{"compound": "Mg2GeSiAs4", "space_group": "I-4", "method": "GGA-PBEsol", "elastic stiffness constant C33 [GPa]": 67.12, "elastic stiffness constant C44 [GPa]": 38.57, "highest Gamma-point phonon wavenumber of the calculated cell [cm^-1]": 381.4, "Poisson's ratio (Voigt–Reuss–Hill average)": 0.310, "longitudinal wave speed c_L in a polycrystal [km s⁻¹]": 4.926, "shear sound speed (polycrystalline) [km s⁻¹]": 2.584}
{"compound": "Rb3TaSe2Po2(110) slab", "space_group": "Fmm2", "system": "21.2 Å thick film", "method": "HSE12", "remark": "doubtful: it includes the strain energy of another functional's geometry", "specific surface energy [J/m²]": 0.15}
{"compound": "AgTeCl2F4", "space_group": "I4/mmm", "method": "PBEsol+D3(BJ)", "calculated E_gap [eV]": 0.00}
{"compound": "Ag4Si(001) slab", "space_group": "P-421c", "system": "8.6 Å thick film", "method": "HSEsol", "WF [eV]": 4.25}
{"compound": "MgSc2Br6", "space_group": "C2/m", "system": "neutral Sc vacancy (VSc), pure-element reservoirs, 27-atom supercell", "method": "rVV10", "E_form [eV]": 0.32}
{"compound": "YCuMoWO8", "space_group": "P1", "method": "PET-OMat-S (machine-learned potential)", "V/N [A^3/atom]": 13.3}
{"compound": "tetragonal PdO", "space_group": "P42/mmc", "system": "N substituting for O, 1 in 16", "method": "r²SCAN", "calculated occupied-unoccupied gap [eV]": 0.000}
{"compound": "Mo3CrC4(100) slab", "space_group": "Imm2", "system": "7.1 Å thick film", "method": "r²SCAN", "WF [eV]": 4.26}
{"compound": "CsGeO6I", "space_group": "P312", "system": "neutral native I interstitial (I(i)), pure-element reservoirs, 27-atom supercell", "method": "BLYP", "remark": "doubtful: it includes the strain energy of another functional's geometry", "E_form [eV]": 2.23}
{"compound": "ErH2O2Cl", "space_group": "P21/m", "system": "Lu at the Er position (LuEr), site fraction 1/4", "method": "HLE17", "total magnetization of the cell [μ_B]": 9, "maximum site-projected spin moment [μ_B]": 2.716}
{"compound": "ScPt2In", "system": "(110)-oriented slab, slab thickness of about 9 Å", "method": "HSE", "mean density of states in a window of roughly ±0.2 eV centred on E_F [states/eV per atom]": 0.286}
{"compound": "Hf3GaC", "space_group": "Cmcm", "system": "Mn substituting for Hf (14-fold site), 16.7% Mn", "method": "HSE", "mean density of states in a window of roughly ±0.4 eV centred on E_F [states/eV per atom]": 0.384, "near-E_F spin polarization [%]": -14.29, "total magnetization of the cell [μ_B]": 2.744, "maximum site-projected spin moment [μ_B]": 3.454}
{"compound": "Ca4Al6O13 (tetracalcium trialuminate)", "space_group": "I-43m", "system": "Ti at the Al position (TiAl), site fraction 1/12", "method": "GGA-PBEsol", "ΔE_sub [eV]": 1.56}
{"compound": "Fr5Br2I3(110) slab", "space_group": "C2/m", "system": "10.1 Å thick film", "method": "r2SCAN+D3(BJ)-ATM", "E_vac − E_VBM [eV]": 5.28}
{"compound": "AuBe5-type UPt5", "system": "Au at the Pt position (AuPt) (6-fold site), dopant: Au, 20%", "method": "HSE", "mean density of states in a window of roughly ±0.4 eV centred on E_F [states/eV per atom]": 0.363, "near-E_F spin polarization [%]": 2.30, "total magnetization of the cell [μ_B]": 2.027, "maximum site-projected spin moment [μ_B]": 1.971}
{"compound": "ScInO3", "space_group": "R3", "system": "neutral O vacancy (VO) (site 1 of 2), supercell of 40 atoms", "method": "HSE", "calculated maximum bandgap in the neighbourhood of the Fermi energy [eV]": 2.783, "calculated occupied-unoccupied gap [eV]": 2.783}